Calculated properties

* cubic Y2O3 in Ia-3, Hf on Y's site next to N on O's site, in its lowest form at each charge: HSE06 (remark: not checked against measurements) lowest eigenvalue of the elastic dipole tensor in charge state 0 (positive for lattice expansion) -6.8 eV, intermediate eigenvalue of the elastic dipole tensor in charge state 0 (positive for lattice expansion) -6.1 eV, highest principal component of the elastic dipole tensor, P_max (charge state 0, positive for expansion of the host) -2.7 eV
* thermal ALD of TiSi2 on Si-terminated C49-TiSi2(021) (axes a < c < b) from Ti(CH3CH(CH3)O)4, then SiHCl3, then H2, doses: 10 Pa for 2 s then 100 Pa for 10 s then 100 Pa for 10 s, with 5 s purges: a mean-field microkinetic model on rev-vdW-DF2 (worse than guessing on published processes) (remark: this model missed its lab check; growth from the precursor alone may be false; the model has no sink for the precursor's carbon, so any that stays limits growth; some by-products' volatility is assumed; no growth of TiSi2, with solid SiC favoured; that may be false, as this functional puts deposition too far uphill) net areal density of Si atoms added per cycle at 200 °C -0.015 atoms/nm², net areal density of Ti atoms added per cycle at 200 °C -0.0075 atoms/nm²
* perovskite BaTiO3 with 1 Ba replaced by Ca and 1 Ti by Hf in a supercell of 8 formula units, one quasi-random cell, stress-free: HSE06 on r2SCAN+rVV10 geometries (remark: not checked against measurements) E − 0.875 E(perovskite BaTiO3) − 0.125 E(perovskite CaHfO3) 40.4 meV per formula unit
* amorphous InZnO_x (In/Zn = 2/1), O atom (neighbours In at 2.14 Å (which has 6 O), In at 2.14 Å (6 O), In at 2.16 Å (6 O), In at 2.26 Å (6 O)), defect-free, quenched sample 8, 1 eV broadening, energy scale calibrated to ZnO's measured peak: r2SCAN with half a core hole (remark: not checked against measurements; a learned potential made the glass) O K-edge absorption intensity at the top of peak 1 of 2 (as a cross section) 0.98 Mb, maximum cross-section σ_max of O K-edge absorption peak 2 of 2 1.21 Mb
* 4H-SiC slab with a bare (11-20) face, C atom (in C2H5Zn; bonded to 3 H and C) of reacted ZnEt2 (split into C2H5Zn (on C and Si) and C2H5 (on Si)), coverage 0.93 per nm²: r2SCAN ΔSCF on r2SCAN+rVV10 geometries (remark: not checked against measurements; other products may be lower) C 1s binding energy shift vs. C bonded to 3 H and C in gas-phase DEZ -0.13 eV, initial-state part of the C 1s shift (relative to C bonded to 3 H and C in gaseous ZnEt2) 1.44 eV, final-state C 1s core-level shift contribution relative to the C bonded to 3 H and C in free ZnEt2 molecules -1.57 eV
* clean Al(111), ordered monolayer of the phosphonic acid C8H19O3P (R-PO(OH)2 → RPO3H* + ½ H2, R = octyl), 3.63 molecules per nm², 1 per cell: r2SCAN+rVV10 on rev-vdW-DF2 geometries (remark: this kind of calculation missed its lab check; such changes were mostly too negative; a thicker slab binds a little more weakly) ΔΦ -1.81 eV
* interstitial H in amorphous In-Si-Zn oxide (In:Si:Zn = 3:1:2), charge +1, as a hydroxyl whose O is bonded to In at 2.12 Å, In at 2.15 Å, In at 2.39 Å, with the next O 1.81 Å from H: r2SCAN (remark: a learned potential made the glass; this method's wavenumbers just missed their lab check) harmonic O–H stretch wavenumber 3307 cm⁻¹, O–H bond distance 0.987 Å, q_Bader(H) 0.62 e
* reaction Ir(CH2CHCHCH2)(Cp)* → Ir(Cp)* + CH2CHCHCH2* on Ir(111) precovered with 1.9 (Cp) per nm², 1.61 nm² cell: r2SCAN+rVV10//rev-vdW-DF2 (remark: the same calculation in rev-vdW-DF2 missed its lab check on clean surfaces' barriers; the layer has a lower arrangement that the search missed; DFT didn't follow the whole path) Ea from the adsorbed reactant 1.40 eV, ETS relative to the gas-phase reactant 0.29 eV
* cubic BAs in F-43m, Zn substituting for B at the (111) coherent twin boundary, a rotation twin, charge -1, relative to its site in the bulk on the polar fault's lower-energy side: HSE06 on r2SCAN geometries (VASP) (remark: not checked against measurements; uncertain by about 0.005 eV from the potential step across the fault) relative energy of the site in a hexagonally stacked layer 1.1 Å from the fault centre towards the anion-terminated face -0.089 eV, E_site at d = 1.7 Å from the fault center (cation-face side, cubic layer) -0.068 eV
* a free-standing (001) film of 6 cation layers cut from monoclinic (P21/c) ZrO2, 2×1 cell, bare, doped with 1 Ca for Zr and 1 O vacancy per 54 Å² cell, dopants in the outermost cation layer: one-shot HSE06 on r2SCAN+rVV10 orbitals and geometries (remark: not checked against measurements) incorporation energy per Ca dopant from rocksalt CaO, with monoclinic ZrO2 as by-product -0.539 eV per Ca
* carbon interstitial near the heterointerface of an amorphous SiO2 film on amorphous InGaZnO4, 1.4 Å into the amorphous InGaZnO4 from interface 2, bonded to 1 Ga + 2 O at charge +2, bonded to 2 O + 1 Zn at charge 0, Fermi level at the VBM of amorphous InGaZnO4, against graphite: r2SCAN (remark: one site in one model; not converged with the cell's size; not checked against measurements) E_form(q = +2) -0.77 eV
* wurtzite ZnO in P63mc, Cu on Zn's site next to S on O's site, in its lowest form at each charge: HSE06 (remark: not checked against measurements) ΔEf (q = +2, EF = E_VBM) at a hydrostatic volume change ΔV/V0 = -1.5% 304 meV, ΔEf (q = +2, EF = E_VBM) at a hydrostatic volume change ΔV/V0 = +1.5% -308 meV, strain-induced shift in formation energy under -2% in-plane biaxial strain on (001), q = +2, EF = E_VBM 315 meV, strain-induced shift in formation energy under +2% in-plane biaxial strain on (001), q = +2, EF = E_VBM -406 meV, strain-induced shift in formation energy for the lowest-energy defect orientation, uniaxial stress along [100], -1% strain, q = +2, EF = E_VBM 22 meV, strain-induced shift in formation energy for the lowest-energy defect orientation, uniaxial stress along [100], +1% strain, q = +2, EF = E_VBM -60 meV
* an O vacancy with added H near the interface of amorphous Al2O3 on SnO(001), 2.7 Å into the SnO from interface 1: r2SCAN+rVV10 (remark: one site in one model; includes a wider rearrangement of the stack; the passivant doesn't stay bonded at the defect; not checked against measurements) energy released on binding a free H atom, with the defect in charge state +2 both before and after 2.17 eV
* Si dangling bond with three N back-bonds and added SH near the Si3N4 interface on the polar faces of GaN, 1.0 Å into the amorphous Si3N4 from interface 2, the N face, (000-1), of GaN against Si3N4: r2SCAN (remark: one site in one model; the site was built around H, so may be tight; a lower structure may be missing; the passivant also bonds to other atoms; the passivant doesn't stay bonded at the defect; the defect moves or rebonds away from this site; not checked against measurements) Eb (positive = bound) vs. free SH radical, EF = E_VBM of GaN 3.83 eV, ΔEb (positive if bound) vs. free •SH, EF = (E_VBM + E_CBM)/2 of GaN 2.58 eV
* α-cristobalite SiO2(101) with 4.9 single silanols per nm², band of the O-H stretch of weakly hydrogen-bonded OH bonded to Si (the higher in wavenumber of 2 such; 2 modes per cell) at the reacting site before the step O-H* + RuCp2 → O-Ru(C5H5)* + CpH, 1.6 nm² cell: PBEsol (remark: such values missed their lab check in r2SCAN+rVV10) harmonic freq. (intensity-weighted avg.) 3588 cm⁻¹
* amorphous In-Ga-Zn oxide (In:Ga:Zn = 5:1:6), O atom (bonded to 4 In; 2.89 Å from the defect) at interstitial H (charge -1; as a hydroxyl; nearest metals Zn at 2.4 Å, Zn at 2.4 Å, In at 2.6 Å, In at 2.7 Å and Ga at 3.1 Å): LAK on r2SCAN geometries (remark: such values missed their lab check; a learned potential made the glass; it may ionize in a larger cell; metals trap two of the electrons, and in HSE06 such forms are almost never as stable as charge +1) C_Q(¹⁷O) 2.53 MHz